We ran dielectric-dependent PBE0 on the Sc₀.₉P₀.₁O₁.₆/GaN interface (remark: a learned potential made the glass) and found that its calculated insulator band gap is 6.356 eV.
We ran dielectric-dependent PBE0 on amorphous HfO2 on InAs (remark: a learned potential made the glass; this method failed its lab check) and found that its calculated insulator band gap is 6.233 eV.
When the P₀.₉Nb₀.₁O₂.₅/ML MoSe₂ interface is calculated with dielectric-dependent PBE0 (remark: a learned potential made the glass; this method failed its lab check), the calculated insulator band gap is 8.629 eV.
We ran dielectric-dependent PBE0 on the La₀.₅Tb₀.₅O₁.₀₉N₀.₂₇/Si interface (remark: a learned potential made the glass; this method failed its lab check; 4f levels left out) and found that its calculated insulator band gap is 3.416 eV.
We ran dielectric-dependent PBE0 on the Nb₀.₆Al₀.₄O₂.₁/GaN interface (remark: a learned potential made the glass) and found that its calculated insulator band gap is 5.628 eV.
We ran dielectric-dependent PBE0 on the Lu₂O₃/GaN interface (remark: a learned potential made the glass) and found that its calculated insulator band gap is 5.494 eV.
When the Ge₀.₉Zn₀.₁O₁.₉/GaN interface is calculated with dielectric-dependent PBE0 (remark: a learned potential made the glass), the calculated insulator band gap is 6.160 eV.
We ran dielectric-dependent PBE0 on amorphous Y0.8Zr0.2O1.6 on GaN (remark: a learned potential made the glass) and found that its calculated insulator band gap is 5.606 eV.